First-principles data

compound  symmetry  system  functional  remark  result  experiment
VSnSe₄  No. 10  -  HSEsol  -  maximum local spin moment 1.378 μB  -
Sc₃RhPt₃  No. 148  Fe on the Rh site (14-fold site), 1 in 4  GGA-PBEsol  -  substitution energy 1.28 eV  -
MgV₂Ir₃ (1 1 0)  No. 123  9.9 Å film  r²SCAN  -  calculated band gap 0.00 eV  -
CaTiF₆  -  (001) surface slab, about 8 Å thick, with H for the outermost F  LDA  -  conduction band minimum below the vacuum level 4.65 eV  -
Ru₄Pt (101̄0)  No. 194  4.7 Å film  r²SCAN  -  mean distance to the closest neighbouring atom 2.582 Å; height difference between the highest and lowest nuclei in the film 3.128 Å; minimum atomic pair distance r_min 2.556 Å  -
Mg₄SeTe₃  No. 38  -  EV93  -  effective mass of electrons 0.25 m₀  -
MgWRh2  P4/mmm  (110) surface, 10.1 Å film  MS-PBEl  doubtful: it includes the strain energy of another functional's geometry  E_surf 2.11 J/m²  -
HfZrV4  F-43m  W substituting for Hf, 1 in 4  r²SCAN  -  unit-cell edge length a 7.269 Å; avg. dopant–NN distance (16 neighbors) 2.988 Å; volumetric strain based on volume per atom -1.622 %  -
VW₂ (0 0 1)  No. 139  13.9 Å film  HSE  -  D(E) averaged from about 0.2 eV below to about 0.2 eV above EF 0.786 states/eV per atom  -
Ti2RuB2  P4/mbm  (100) surface, 11.6 Å film  HSE  -  work function Φ 3.79 eV  -
U₂Fe₂Sn (1 0 0)  No. 127  7.2 Å film  PBEsol+SOC  doubtful  work function Φ 3.31 eV  -
HfO₂ (1 1 0)  No. 29  10.9 Å film  HSE  -  conduction band minimum below the vacuum level 1.40 eV  HfO2 (phase not stated): electron affinity = 2.5 eV
Ge₂STe  No. 26  2D slab, 4 layers  r2SCAN+rVV10  -  mean distance to the closest neighbouring atom 2.498 Å; thickness between the outermost atoms 19.49 Å; average interlayer spacing 5.597 Å  -
PrB₄ (1 0 0)  No. 127  7.1 Å film  GGA-PBEsol  -  work function Φ 3.21 eV  -
CuSi₂P₃  No. 8  -  SevenNet-l3i5 (machine-learned potential)  -  V/N 17.8 Å³/atom  -
TiSe₂  No. 166  2D slab, 1 layer  N12  -  D(E) averaged from about 0.2 eV below to about 0.2 eV above EF 0.328 states/eV per atom  -
NbRhNi (0 1 0)  No. 38  7.2 Å film  HSEsol  -  calculated band gap 0.00 eV  -
zircon-type HfSiO₄  -  Ir on the Hf site, 1 in 8  HSE  doubtful: the result may have an error that comes from the set-up or the analysis  avg. dopant–NN distance (8 neighbors) 2.223 Å  -
LaPd₂GaGe  No. 129  -  r²SCAN  -  formation energy per atom -0.90 eV atom⁻¹  -
BaSr2Ca4  P3m1  -  AM05  -  D(E) averaged from about 0.2 eV below to about 0.2 eV above EF 1.286 states/eV per atom  -
Au₄In₄Te₃Se₅  No. 1  -  WC  -  calculated band gap 1.27 eV  -
Zr₅Ge₃N  No. 193  -  optB88-vdW  -  D(E) averaged from about 0.4 eV below to about 0.4 eV above EF 0.466 states/eV per atom  -
B6C  R-3m  Ge substituting for B (next to 1 C), 1 in 48  GGA-PBEsol  -  D(E) averaged from about 0.4 eV below to about 0.4 eV above EF 0.091 states/eV per atom  -
Zr₆AlAs₂ (101̄0)  No. 189  19.0 Å film  GGA-PBEsol  -  E_surf 1.83 J/m²  -
La₂IrPd  No. 225  -  r²SCAN  -  formation energy per atom -0.76 eV atom⁻¹  -
UAuCu₄  No. 216  neutral Au-on-U antisite defect, 24-atom cell  LDA  not the ground state  D(E) averaged from about 0.4 eV below to about 0.4 eV above EF 1.256 states/eV per atom; electron spin polarization in an energy window around EF 54.97 %; M_tot per cell 4.639 μB; maximum local spin moment 1.374 μB  -
Ga₂AlN₂As  No. 6  -  r²SCAN  -  D(E) averaged from about 0.4 eV below to about 0.4 eV above EF 0.065 states/eV per atom  -
Ba₂La₄Sb₃O₂ (1 0 1)  No. 139  9.7 Å film  r²SCAN  -  calculated band gap 0.00 eV  -
Ba₂MgAu  -  (110) surface slab, about 8 Å thick (on the ordered crystal's own axes), with Ag for the outermost Au  HSE03  -  calculated band gap 0.00 eV  -
La₃Co₂Sn₇  No. 10  Zn on the Co site, 1 in 4  HSE  -  D(E) averaged from about 0.4 eV below to about 0.4 eV above EF 0.361 states/eV per atom  -
Cs₂Cd₂AsBi  No. 99  neutral Cs interstitial, 24-atom cell, from the pure elements  SG4  doubtful: it includes the strain energy of another functional's geometry  energy of formation 1.39 eV  -
A15 Mo₃Sn  No. 223  Si on the Sn site, 1 in 8  r²SCAN  -  D(E) averaged from about 0.4 eV below to about 0.4 eV above EF 0.540 states/eV per atom  -